DFT results

We ran r2SCAN on an In atom (bonded to 6 O at 2.09 to 2.35 Å) in low-density amorphous InGaZnO4 (4.75 g/cm³) (melt-quench model no. 8, without defects) (remark: such values missed their lab check, which had only other elements; a learned potential made the glass) and found that its QCC C_Q for In-115 is -131 MHz and its quadrupole asymmetry parameter η is 0.77.